Calculated properties

* BaNiO₂ (P3₁21, no. 152), ++− spin pattern: LDA+U (remark: doubtful) magnetic energy difference E − E(FM start) 12.91 meV per Ni atom